{"compound": "bare Cu(111)", "system": "reaction Mo(PhEt)2 → MoC8H10* + C8H10* (Mo(PhEt)2 = bis(ethylbenzene)molybdenum), 1.48 nm² cell", "method": "RPBE//r2SCAN+rVV10", "remark": "r2SCAN+rVV10 missed its lab check on barriers; a structure isn't fully relaxed; the path was followed in a higher electronic state; the saddle may be that of another motion", "ETS relative to the separated reactants [eV]": 2.48}
{"compound": "amorphous HfO2 with 6.7 OH per nm²", "system": "reaction [C3H3N2]H* + HfCl4 → [C3H3N2]HfCl3* + HCl at a full inhibitor layer of imidazole (bound by imidazole + OH* → C3H3N2* + H2O; 3.3 per nm²), 1.19 nm² cell", "method": "rev-vdW-DF2//r2SCAN+rVV10", "remark": "not checked against measurements; an unconfirmed saddle; one patch of a glass that a learned potential made", "ETS relative to the separated reactants [eV]": 0.09, "activation barrier from the adsorbed state [eV]": 2.00}
{"compound": "TiN (100), bare", "system": "reaction [C2F3O2]* + Mo(CO)6 → [C2F3O2]Mo(CO)5* + CO at a full inhibitor layer of CF3COOH (bound by CF3COOH → C2O2F3* + ½ H2; 5.6 per nm²), in-plane cell area 1.78 nm²", "method": "rev-vdW-DF2//r2SCAN+rVV10", "remark": "not checked against measurements; from a constrained structure, not a true saddle", "ETS relative to the separated reactants [eV]": 7.01, "activation barrier from the adsorbed state [eV]": 7.26}
{"compound": "amorphous Al2O3 with 7.2×10¹⁴ OH/cm²", "system": "reaction O-H* + MoCl5 → O-MoCl4* + HCl at a full inhibitor layer of phenylphosphonic acid (bound by PhPO3H2 + OH* → PC6H6O3* + H2O; 3.6 per nm²), in-plane cell area 1.11 nm²", "method": "optB88-vdW//r2SCAN+rVV10", "remark": "not checked against measurements; a higher saddle may lie on the way; one patch of a glass that a learned potential made; the slab has a lower form", "ETS relative to the separated reactants [eV]": 2.70, "activation barrier from the adsorbed state [eV]": 3.74, "ΔETS, inhibited minus uninhibited surface, each at its best site [eV]": 3.93}
{"compound": "Ru(0001), with a quarter layer of O in hcp hollows (2×2)", "system": "reaction HfCl4 → HfCl3* + Cl* at a full inhibitor layer of aniline (bound by aniline → C6H6N* + ½ H2; 4.0 per nm²), less one molecule per cell,, 1.76 nm² cell", "method": "r2SCAN+rVV10", "remark": "not checked against measurements; from a constrained structure, not a true saddle", "ETS relative to the separated reactants [eV]": -2.16, "activation barrier from the adsorbed state [eV]": 0.05, "ΔETS, inhibited minus uninhibited surface, each at its best site [eV]": 0.15}
{"compound": "clean W(110) surface", "system": "reaction [C4H7O]* + MoF6 → F* + [C4H7O]MoF5* at a full inhibitor layer of butanal (bound by butanal → C4H7O* + ½ H2; 4.0 per nm²), in-plane cell area 1.48 nm²", "method": "optB88-vdW//r2SCAN+rVV10", "remark": "not checked against measurements; the top may be a constrained point on the way into the layer", "ETS relative to the separated reactants [eV]": -0.44}
{"compound": "low-cristobalite SiO2(101) carrying 4.9 Si-H moieties per nm²", "system": "reaction Si-H* + RuO4 → Si-(RuO4·H)*, in-plane cell area 1.63 nm²", "method": "ωB97M-V//r2SCAN+rVV10", "remark": "r2SCAN+rVV10 missed its lab check on barriers", "ETS relative to the separated reactants [eV]": 0.24}
{"compound": "native cobalt oxide, modelled as wurtzite CoO(0001) with 5.7 bridging OH/nm²", "system": "reaction O-H* + HfCl4 → O-HfCl3* + HCl at a full inhibitor layer of 3-hexyne (bound by hexyne + H* → C6H11*; 2.8 per nm²), in-plane cell area 1.40 nm²", "method": "rev-vdW-DF2//r2SCAN+rVV10", "remark": "not checked against measurements; from a constrained structure, not a true saddle; the true top may be higher; this method nearly closes the oxide's gap", "ETS relative to the separated reactants [eV]": 0.53, "activation barrier from the adsorbed state [eV]": 0.84, "ΔETS, inhibited minus uninhibited surface, each at its best site [eV]": 2.58}